Calculated properties

Compound & Symmetry & Case & Functional & Remark & Result \\
\hline
HfTaTe4 & P-3m1, No. 164 & point defect V_Ta^0, simulation box of 24 atoms & r2SCAN+rVV10 & - & near-Fermi-level density of states (DOS, window half-width ≈ 0.4 eV) 0.401 states/eV per atom \\
NiAl4 (001) surface & I4/m, No. 87 & 5.8-Å-thick slab & GGA-PBE & doubtful & near-Fermi-level density of states (DOS, window half-width ≈ 0.2 eV) 0.486 states/eV per atom \\
VWSi & P-62m & - & PET-OMat-S (machine-learned potential) & - & formation energy from the elements -0.28 eV atom⁻¹ \\
MoNiSi (110) surface & F-43m, No. 216 & 7.9-Å-thick slab & GGA-PBE & - & surface formation energy 1.70 J m-2 \\